First-principles data

Calculations on Se replacing F (Se_F) in rutile MgF₂ [No. 136] with DD-RSH-CAM yield a nearest-neighbor Se-F distance (charge state +2) of 1.92 Å, an off-center distance of the Se dopant, charge state +2 of 1.54 Å, a nearest-neighbor Se-F distance (charge state +1) of 2.49 Å, an off-center distance of the Se dopant, charge state +1 of 0.68 Å, a nearest-neighbor Se-Mg distance (charge state 0) of 2.36 Å and an off-center distance of the Se dopant, charge state 0 of 0.13 Å.